{"formula": "a bilayer of PtSSe (Se-Pt-S from the bottom) on H-MoTe2 in AbA AcB stacking", "case": "sites lettered from the bottom, anions in capitals, strained to a common lattice", "xc": "r²SCAN+rVV10", "remark": "not checked against measurements", "total energy relative to the AbA BaC configuration [meV per unit cell]": 83.27, "spacing of the atomic planes bounding the van der Waals gap [Å]": 4.024, "Δφ (electrostatic potential in vacuum, above minus below) [mV]": -789.2}